We ran r2SCAN+rVV10 on Be2GeSiP4 (I-4) and found that its density is 2.97 g/cm³, its energy above competing phases is 0 meV/atom and its cohesive energy is 4.25 eV/atom. We ran r2SCAN on AlB2-type HfB₂ (P6/mmm) and found that its density is 11.21 g/cm³, its energy above competing phases is -271 meV/atom, its cohesive energy is 7.32 eV/atom and its states at Fermi level is 0.09 per eV per atom. As measured, it has a density of 11.2 g/cm³ (hexagonal, theoretical density) and a cohesive energy of 494 kcal/mol (derived from the formation enthalpy).